Computed values

GGA-PBEsol gives Ti4AuGaC2 in P-6m2, No. 187 a bulk modulus of 163 GPa.

PET-MAD-S 1.6+D3(BJ) (machine-learned potential) gives MgCd2STe2 in P3m1, No. 156 a bulk modulus of 44 GPa.